Within PBE0, CsRbLi2Se2 (space group P4mm) is found to have a computed energy band gap of 3.89 eV.
ZnTaVO6 (space group P1, triclinic) (+3% biaxial strain in the (001) plane, other dimensions held) was studied in HSE06, where its computed energy band gap equals 4.04 eV.
Sr3Ti2ZrO9 (space group P-3m1, trigonal) was studied in HSE03, where its computed energy band gap equals 3.45 eV.
Within DD-r²SCANH, CdAlInSeTe3 (space group P1) is found to have a computed energy band gap of 2.36 eV.